Calculated properties

With DFT-r2SCAN, we obtain for Te-substituted HfO2 with the tetragonal P42/nmc structure and an Te cation fraction of 12.5% (zero external stress, random alloy modelled by one Hf28Te4O64 SQS) (remark: not checked against measurements; the tetragonal cell is distorted, and is tetragonal only on average) a mean optical permittivity of 4.81. Calculations on ZrO2 in the tetragonal P42/nmc structure with Ca replacing 3.12% of the cations, charge-balanced by vacancies on 1.56% of the O sites (film constrained in plane to the (111) net of the polar phase, biaxially strained by 0%, own lowest-energy orientation, alloy modeled by one Zr31CaO63 SQS) with DFT-r2SCAN (remark: not checked against measurements) yield a mean optical permittivity of 5.01. With DFT-r2SCAN, we obtain for monoclinic ZrO2 of space group P21/c doped with Y (6.25% of cation sites) and Ce (3.12% of cation sites), compensated by vacancies on 1.56% of O sites (zero external stress, random alloy modelled by one Zr29Y2CeO63 SQS) (remark: not checked against measurements) a mean optical permittivity of 4.84. With DFT-HSE06, we obtain for ZrO2 in the tetragonal P42/nmc structure with Cr replacing 6.25% of the cations, charge-balanced by vacancies on 1.56% of the O sites (zero external stress, random alloy modelled by one Zr30Cr2O63 SQS) (remark: not checked against measurements; the tetragonal cell is distorted, and is tetragonal only on average) a mean optical permittivity of 4.68. Calculations on polar orthorhombic (Pca21) Hf0.5Zr0.5O2 with Lu on 12.5% of the cation sites and Nb on 12.5% of the cation sites (stress-free, one quasi-random Hf12Zr12Lu4Nb4O64 cell) with DFT-PBEsol (remark: not checked against measurements) yield a mean optical permittivity of 5.48. With DFT-PBEsol, we obtain for yttrium–cerium co-doped tetragonal Hf0.5Zr0.5O2 (P42/nmc), on 6.25% and 3.12% of cation sites respectively, with 1.56% of O sites vacant as compensation (zero external stress, random alloy modelled by one Zr15Hf14Y2CeO63 SQS) (remark: not checked against measurements) a mean optical permittivity of 5.40. With DFT (LDA), we obtain for Ag-doped monoclinic ZrO2 (P21/c) with Ag on 6.25% of cation sites and charge-compensating vacancies on 4.69% of O sites (zero external stress, random alloy modelled by one Zr30Ag2O61 SQS) (remark: not checked against measurements) a mean optical permittivity of 5.30. With DFT-PBEsol, we obtain for tetragonal (P42/nmc) ZrO2 with Al on 12.5% of the cation sites and compensating vacancies on 3.12% of the O sites (stress-free, one quasi-random Zr28Al4O62 cell) (remark: not checked against measurements; the tetragonal cell is distorted, and is tetragonal only on average) a mean optical permittivity of 5.26.